{"compound": "elementary step (CH3)3CNH2* → CH3C(CH2)(CH3)NH2* + H* on Ir(111) precovered with 1.9 cyclopentadienyl groups per nm²", "system": "1.61 nm² cell", "method": "harmonic transition-state theory on rev-vdW-DF2", "remark": "this method missed its lab check on clean surfaces' barriers; the layer has a lower arrangement that the search missed; any barrier to entering the layer is left out; may be too fast, as any rise to the separated fragments isn't counted", "log10 of the reaction probability per collision from the gas (300 °C, if the layer doesn't block it)": -0.9}
{"compound": "dissociation of adsorbed Si2H6 into SiH3SiH2* and H* on Rh(211) bearing 1.7 hexafluoroacetylacetonate per nm²", "system": "1.78 nm² cell, hfac: hexafluoroacetylacetonate", "method": "harmonic transition-state theory on RPBE//rev-vdW-DF2", "remark": "the layer has a lower arrangement that the search missed; the search may have missed a lower arrangement of the layer; the saddle is mainly another motion than the bond's breaking", "log10 of the reaction probability per collision from the gas (300 °C, if the layer doesn't block it)": -14.2}
{"compound": "the reaction SiH3N(CH3)2* → N(CH3)2* + SiH3* on Co/Si-terminated CoSi(100) precovered with 3.2 Me-amd per nm²", "system": "1.56 nm² cell, Me-amd: N,N'-dimethylacetamidinate", "method": "harmonic transition-state theory on r2SCAN+rVV10//rev-vdW-DF2", "remark": "the same calculation in rev-vdW-DF2 missed its lab check on clean surfaces' barriers; the layer has a lower arrangement that the search missed; the energy of spin polarization is rev-vdW-DF2's; only an estimate, as no saddle converged; the slab's lower magnetic state isn't used; may be too fast, as any rise to the separated fragments isn't counted", "log10 of the reaction probability per collision from the gas (300 °C, if the layer doesn't block it)": -15.4}
{"compound": "H loss from SiH3N(CH3)2* to give SiH2N(CH3)2* and H* on the Si-terminated (10-12) facet of TaSi2 already carrying 15.7 F adatoms per nm²", "system": "1.53 nm² cell", "method": "harmonic transition-state theory on rev-vdW-DF2", "remark": "this method missed its lab check on clean surfaces' barriers; the layer has a lower arrangement that the search missed; the barrier may be too high, as the path starts above the reactants' lowest state; the surface itself rearranges; counts from the reactant's rearranged layer; the top may be too high, as its layer is in a higher form than the reactant's; the search may have missed a lower arrangement of the layer; may include a further rebuilding of the surface; any barrier to entering the layer is left out; may be too fast, as any rise to the separated fragments isn't counted", "log10 of the reaction probability per collision from the gas (300 °C, if the layer doesn't block it)": -6.0}
{"compound": "reaction Cu(P(CH3)3)(acac)* → Cu(CH3C(O)CHC(CH2)O)(P(CH3)3)* + H* on Al-terminated θ-CuAl2(001) precovered with 5.5 C2H5 per nm²", "system": "1.83 nm² cell, acac: acetylacetonate", "method": "harmonic transition-state theory on rev-vdW-DF2", "remark": "this method missed its lab check on clean surfaces' barriers; the surface itself rearranges; the layer rearranges into a higher form than its reference, and a lower one may exist; may be too fast, as any rise to the separated fragments isn't counted", "log10 of the reaction probability per collision from the gas (300 °C, if the layer doesn't block it)": -15.3}
{"compound": "MoO2Cl2* → MoO2Cl* + Cl* on Mo(321) precovered with 7.2 CH3/nm²", "system": "1.11 nm² cell", "method": "harmonic transition-state theory on r2SCAN+rVV10//rev-vdW-DF2", "remark": "the same calculation in rev-vdW-DF2 missed its lab check on clean surfaces' barriers; the barrier may be too high, as the path starts above the reactants' lowest state; the layer rearranges into a higher form than its reference, and a lower one may exist; the search may have missed a lower arrangement of the layer; no saddle was found on the path; may be too fast, as any rise to the separated fragments isn't counted", "log10 of the reaction probability per collision from the gas (300 °C, if the layer doesn't block it)": 0.0}
{"compound": "Si2Cl6* dissociation to SiCl2SiCl3* + Cl* on the (110) face of Si-terminated Mo3Si carrying 3.0 CO per nm²", "system": "1.35 nm² cell", "method": "harmonic transition-state theory on RPBE//rev-vdW-DF2", "remark": "any barrier to entering the layer is left out; DFT didn't follow the whole path; may be too fast, as any rise to the separated fragments isn't counted", "log10 of the reaction probability per collision from the gas (300 °C, if the layer doesn't block it)": -16.1}
{"compound": "reaction SiH3Cl* → SiH2Cl* + H* on Si-terminated tetragonal MoSi2(112) precovered with 4.0 PF3 per nm²", "system": "1.24 nm² cell", "method": "harmonic transition-state theory on r2SCAN+rVV10//rev-vdW-DF2", "remark": "the same calculation in rev-vdW-DF2 missed its lab check on clean surfaces' barriers; the layer has a lower arrangement that the search missed; the search may have missed a lower arrangement of the layer", "log10 of the reaction probability per collision from the gas (300 °C, if the layer doesn't block it)": -3.7}
{"compound": "the reaction HCOOH* → COOH* + H* on Ru(0001) precovered with 1.3 cod per nm²", "system": "1.59 nm² cell, cod: 1,5-cyclooctadiene", "method": "harmonic transition-state theory on RPBE//rev-vdW-DF2", "remark": "any barrier to entering the layer is left out", "log10 of the reaction probability per collision from the gas (300 °C, if the layer doesn't block it)": -7.7}
{"compound": "decomposition of SiH3N(CH3)2* to N(CH3)2* + SiH3* on C54-structured TiSi2(111) with Si termination and a precoverage of 13.2 F/nm²", "system": "1.36 nm² cell", "method": "harmonic transition-state theory on RPBE//rev-vdW-DF2", "remark": "the layer has a lower arrangement that the search missed; the barrier may be too high, as the path starts above the reactants' lowest state; the surface itself rearranges; counts from the reactant's rearranged layer; the top may be too high, as its layer is in a higher form than the reactant's; the search may have missed a lower arrangement of the layer; may include a further rebuilding of the surface; the layer is metastable; any barrier to entering the layer is left out; may be too fast, as any rise to the separated fragments isn't counted", "log10 of the reaction probability per collision from the gas (300 °C, if the layer doesn't block it)": -22.2}
{"compound": "Co(CO)3(NO)* → Co(CO)2(NO)* + CO* on Si-terminated CoSi2(111) with 5.4 CH3 nm⁻² preadsorbed", "system": "1.12 nm² cell", "method": "harmonic transition-state theory on RPBE//rev-vdW-DF2", "remark": "the surface itself rearranges; any barrier to entering the layer is left out; may be too fast, as any rise to the separated fragments isn't counted", "log10 of the reaction probability per collision from the gas (300 °C, if the layer doesn't block it)": -20.4}
{"compound": "reaction SiHCl3* → SiCl3* + H* on Ni-terminated δ-Ni2Si(100) (axes b < a < c) precovered with 5.7 CO per nm²", "system": "1.05 nm² cell", "method": "harmonic transition-state theory on rev-vdW-DF2", "remark": "this method missed its lab check on clean surfaces' barriers; the layer rearranges into a higher form than its reference, and a lower one may exist; may be too fast, as any rise to the separated fragments isn't counted", "log10 of the reaction probability per collision from the gas (300 °C, if the layer doesn't block it)": -0.1}
{"compound": "reaction SiH3CH3* → CH3* + SiH3* on Si-terminated PtSi(011) (axes b < a < c) precovered with 6.3 Cl per nm²", "system": "1.58 nm² cell", "method": "harmonic transition-state theory on optB88-vdW//rev-vdW-DF2", "remark": "the same calculation in rev-vdW-DF2 missed its lab check on clean surfaces' barriers; only an estimate, as no saddle converged", "log10 of the reaction probability per collision from the gas (300 °C, if the layer doesn't block it)": -21.5}
{"compound": "the reaction SiH3N(CH3)2* → SiH2N(CH3)2* + H* on Ni/Si-terminated NiSi(111) precovered with 0.6 iPr-dad per nm²", "system": "1.54 nm² cell, iPr-dad: 1,4-diisopropyl-1,4-diazabutadiene", "method": "harmonic transition-state theory on rev-vdW-DF2", "remark": "this method missed its lab check on clean surfaces' barriers; may be too fast, as any rise to the separated fragments isn't counted", "log10 of the reaction probability per collision from the gas (300 °C, if the layer doesn't block it)": 0.0}
{"compound": "SiH3Cl* → SiH3* + Cl* on F-precovered, Si-terminated tetragonal WSi2(112) (16.9 F/nm²)", "system": "1.24 nm² cell", "method": "harmonic transition-state theory on RPBE//rev-vdW-DF2", "remark": "the layer has a lower arrangement that the search missed; the surface itself rearranges; the layer rearranges into a higher form than its reference, and a lower one may exist; may include a further rebuilding of the surface", "log10 of the reaction probability per collision from the gas (300 °C, if the layer doesn't block it)": -50.8}
{"compound": "RuCl2(CO)3* dissociation to RuCl(CO)3* + Cl* on the (100) face of Al-terminated RuAl carrying 1.9 CH3CH(CH2)CH3 per nm²", "system": "1.07 nm² cell", "method": "harmonic transition-state theory on r2SCAN+rVV10//rev-vdW-DF2", "remark": "the same calculation in rev-vdW-DF2 missed its lab check on clean surfaces' barriers; no saddle was found on the path; may be too fast, as any rise to the separated fragments isn't counted", "log10 of the reaction probability per collision from the gas (300 °C, if the layer doesn't block it)": 0.0}